- BN in F-43m, Cr on B's site, net spin 3 μB at charge 0 and 4 μB at charge -1: HISS (remark: this method missed its lab check) (0/1-) level relative to the valence band maximum 4.64 eV, (0/1-) level's depth below the conduction band minimum 2.01 eV
- wurtzite AlN in P63mc, Ge on Al's site next to Y on Al's site, charge +1, atom: N with 1 Ge at 1.84 Å, 2 Al at 1.88 to 1.90 Å and 1 Y at 2.19 Å, 1.8 Å from the defect: HSE06 ΔSCF on r2SCAN geometries (remark: such values missed their lab check) N 1s core-level shift relative to the perfect crystal 0.70 eV
- amorphous SiO2 with 4.1 OH/nm², band of the Si-O stretch of OH bonded to Si (mixed with the motion of the slab's own bonds; the lower in wavenumber of 2 such; 4 modes per cell) at the reacting site before the step O-H* + Si(nPr)(OMe)3 → O-Si(OMe)3* + C3H8, 1.5 nm² per periodic cell: r2SCAN+rVV10 (remark: not checked against measurements; one small patch, and a learned potential made the glass) infrared intensity per cell for polarization perpendicular to the surface 270 km/mol
- carbon in Fd-3m, #227, silicon impurity on a carbon site at a pure-edge Lomer dislocation, Burgers vector 1/2⟨110⟩, line along ⟨110⟩, glide plane (001), core structure: 5/7 ring, one defect per 10.1 Å of line: r2SCAN (remark: the crystal between the cell's cores is strongly sheared) nearest-neighbour distance of Si in the bulk, charge state 0 1.72 angstrom, net charge on the silicon atom from Löwdin population analysis, for the bulk defect with total charge 0 1.27 e, bulk defect relaxation volume (q = 0) 9.0 Å^3
- gas-phase ligand exchange Mo((CH3)3CN)2(N(CH3)2)2 + AlH3 → MoH((CH3)3CN)2(N(CH3)2) + AlH2(N(CH3)2): r2SCAN-D4//ωB97X-D3(BJ) (remark: not checked against measurements) 298 K reaction enthalpy -40.8 kJ/mol
- 4H-carborundum, carbon–fluorine defect pair (C_Si–F_C), 4H polytype, charge 0, spin 1/2, on the hexagonal site of Si and the quasi-cubic site of C, about Cs symmetry, nucleus: Si with 4 C at 1.89 to 1.93 Å, 3.02 Å from the atom with the most spin, mean of 2 alike: DD-PBE0 on HSE06 geometries (remark: the isotropic part lacks core polarization) A_iso(²⁹Si) -21.1 MHz, ²⁹Si anisotropic hyperfine parameter b (with A∥ = a + 2b) -1.60 MHz
- wurtzite gallium(III) nitride, manganese–vacancy defect pair (Mn_Ga–Vac_N), charge-state-specific ground-state geometry: r2SCAN (remark: not checked against measurements) (0/1-) level relative to the valence band maximum 2.32 eV, pressure coefficient of the (0/-1) charge transition level with respect to the valence band edge -9 meV/GPa, pressure coefficient of E_C − ε(0/-1) 45 meV/GPa
- V_O + Cl near the interface of a-HfO2 on a-SiO2, distance from interface 1 into the amorphous HfO2: 2.7 Å: TASK (remark: one site in one model; the glass itself may hold the carrier; the same calculation in HSE06 missed its lab check) 0/-1 CTL referenced to the VBM of amorphous HfO2 4.42 eV, -1/-3 CTL referenced to the VBM of amorphous HfO2 4.51 eV
- amorphous InGaZnO_x (In/Ga/Zn molar ratio 3/1/1), O atom (neighbours In at 2.10 Å (which has 6 O), Zn at 2.11 Å (4 O), In at 2.12 Å (5 O), In at 2.23 Å (6 O)), defect-free, melt-quenched sample 8, broadened by 1 eV, energy scale aligned to the experimental peak of ZnO: r2SCAN with half a core hole (remark: such values missed their lab check; a learned potential made the glass) oxygen K-edge XAS onset (0.25 Mb cross-section threshold) 531.75 eV, centroid energy of the O K-edge absorption spectrum between 528 and 548 eV 538.32 eV, position of the 1st of 2 absorption peaks at the O K edge 533.8 eV, O K-edge absorption peak energy (2nd of 2 peaks) 539.2 eV
- zinc blende indium(III) arsenide in F-43m, #216, hydrogen dopant on an arsenic site (H_As), charge state 0, optimized geometry with off-center H, similar to an interstitial-vacancy complex: r2SCAN + T-matrix (remark: not checked against measurements; the host's gap nearly or wholly closes in this functional) frequency of the lowest phonon-scattering resonance, sharp or broad, determined from scattering phase shifts 1.2 THz
- non-crystalline In-Zn oxide of metal composition In:Zn = 1:3, O atom (bonded to 2 In and 2 Zn; 3.21 Å from the defect) at interstitial H (charge -1; as a hydroxyl; nearest metals Zn at 2.4 Å, Zn at 2.4 Å, Zn at 2.7 Å, Zn at 2.8 Å and Zn at 2.9 Å): r2SCAN (remark: not checked against measurements; a learned potential made the glass; it may ionize in a larger cell; metals trap two of the electrons, and in HSE06 such forms are almost never as stable as charge +1; includes a lasting rearrangement of the glass; without the cell's charged background, about 0.2 eV higher per unit of positive charge; with the core hole its sign may differ) initial-state contribution to the O 1s binding energy shift from the average over O atoms in the defect-free film 0.49 eV, initial-state O 1s core-level binding energy shift relative to the same atom in the defect-free structure 0.06 eV
- the reaction SiH2Cl2* → SiH2Cl* + Cl* on Si-terminated NbSi2(10-12) precovered with 16.9 Nb per nm², 1.53 nm² cell: harmonic transition-state theory on rev-vdW-DF2 (remark: this method missed its lab check on clean surfaces' barriers; the layer has a lower arrangement that the search missed; the surface itself rearranges; the layer is metastable; further bonds break past the saddle) base-10 logarithm of the reactive sticking coefficient at 300 °C 0.0
- formation of [Sn(H3SiO4)2(H2O)2] and 2 H2O from [Sn(H3SiO4)(H2O)4]⁺ and H3SiO4⁻ in aqueous solution, ligand, in any protonation state: silicate: ωB97M-V/SMD//B3LYP-D4 with no outer waters (remark: this method missed its lab check; the method's mean absolute error on like measurements is 9.3 log units) log₁₀ K_bind (25 °C) 15.6, Δ_rG° at 25 °C -89.1 kJ/mol
- anatase TiO2:Sr,Ta (1 Sr and 2 Ta at Ti sites, 16-formula-unit cell), most stable configuration found, fully relaxed cell: LDA (remark: the same calculation in r2SCAN+rVV10 missed its lab check; the rutile cell can't hold a distortion that may lower it; these methods wrongly put other TiO2 phases below rutile) E_rel (rutile reference) -28.9 meV per formula unit
- gas-phase dissociative ionization e⁻ + Sc(vinyl)3 → Sc(vinyl)2 + C2H3⁺ + 2 e⁻: ωB97M-V//ωB97X-D3(BJ) (remark: not checked against measurements; unsure, as CCSD(T) disagrees) minimum energy thermochemically required for the reaction at 0 K 12.05 eV
- rock salt ZnO with S on 4.17% of the anion sites, Zn48O46S2 periodic cell, no epitaxial constraint, relaxed lattice: HSE06 on r2SCAN+rVV10 geometries (remark: not checked against measurements) VBM relative to wurtzite, aligned at the anions 0.11 eV, ΔCBM vs. wurtzite, anion alignment 0.21 eV
- iodine loss from adsorbed CH3CH2I (CH3CH2I* → C2H5* + I*) on the Ru(0001) slab carrying 1.9 preadsorbed C5H4Me groups per nm², slab cell with a surface area of 1.59 nm²: RPBE//rev-vdW-DF2 (remark: any barrier to entering the layer is left out; further bonds break past the saddle) E_TS relative to the gas-phase reactant 0.11 eV
- amorphous InGaZnO_x (In/Ga/Zn molar ratio 1/3/2), Ga atom (bonded to 4 O; 1.61 Å from the defect) at an O vacancy (charge 0; the missing O was bonded to 3 Ga; nearest metals Ga at 1.6 Å, Ga at 2.5 Å, Zn at 2.6 Å, Ga at 2.6 Å and Ga at 3.3 Å): r2SCAN (remark: not checked against measurements; a learned potential made the glass; with the core hole its sign may differ) initial-state contribution to the Ga 1s binding energy shift from the average over Ga atoms in the defect-free film 0.45 eV, initial-state Ga 1s core-level binding energy shift relative to the same atom in the defect-free structure 0.48 eV
- non-crystalline In-Ga oxide of metal composition In:Ga = 1:5, O atom (bonded to 3 Ga at 1.88 to 1.96 Å), pristine structure from quench run 8: HSE06 on r2SCAN geometries (remark: such values missed their lab check; a learned potential made the glass) ¹⁷O quadrupole coupling C_Q (eQV_zz/h) 4.98 MHz
- hydroxylated monoclinic HfO2(-111) with terminal and bridging OH densities of 2.3 and 2.3 nm⁻² respectively, band of the skeletal bend at CH bonded to two C (mixed with the C-C stretch of CH bonded to two C; C-N stretch of NH bonded to C and Hf; the highest in wavenumber of 3 such; one mode per cell) at the reacting site after the step OH* + aniline → NHPh* + H2O, 1.3 nm² per periodic cell: r2SCAN+rVV10 (remark: such values missed their lab check in r2SCAN+rVV10; the product may have lower forms) harmonic wavenumber 850 cm⁻¹
- amorphous SiOₓ with x = 1.5 (modelled as Si44O66), one HF molecule, at one cell's bottleneck, in a ring of 7 Si and 5 O atoms, centred 2.05 Å from the nearest atom of the undisturbed glass, closest contact H to O 1.43 Å: r2SCAN+rVV10 (remark: the glass is a bond-switching model) length of the activated jump 4.9 angstrom, max net atomic shift over the hop (glass atoms only) 0.1 angstrom, energy barrier for that single jump from its higher-energy side at coarser settings 0.65 eV, energy barrier for that single jump from its lower-energy side at coarser settings 0.71 eV
- 2×1 reconstruction of the clean Ge(001) surface, reaction H2S(g) → SH* + H* (dissociative adsorption) at the two atoms of one dimer (bare Ge and bare Ge), in-plane supercell area 2.56 nm²: r2SCAN+rVV10 ΔE_ZPE of the intrinsic activation barrier (adsorbed state → TS) -0.10 eV, zero-point energy correction to the transition-state energy relative to the separated reactants -0.02 eV, ZPE correction to the adsorption energy of the unreacted adsorbed state 0.08 eV, ZPE correction to the reaction energy, separated reactants → product 0.05 eV
- gaseous FeF2(CO)3, name: tricarbonyldifluoroiron: binary-encounter-Bethe (BEB) theory on G0W0 levels//ωB97X-D3(BJ) (remark: not checked against measurements) total electron impact ionisation cross-section at 10 eV 0.0412 Å², total electron impact ionisation cross-section at 12 eV 0.167 Å², total electron impact ionisation cross-section at 15 eV 0.871 Å², total electron impact ionisation cross-section at 20 eV 3.03 Å², total electron impact ionisation cross-section at 30 eV 7.51 Å², total electron impact ionisation cross-section at 50 eV 12.2 Å²
- Mg at the Σ11 symmetric tilt grain boundary of bcc Mo with boundary plane (113) and tilt axis [1-10], area per solute atom of 0.99 nm²: RPBE (remark: the same calculation in r2SCAN missed its lab check) segregation energy at the most stable site, relative to a substitutional site in bulk Mo (negative = favorable segregation) -1.11 eV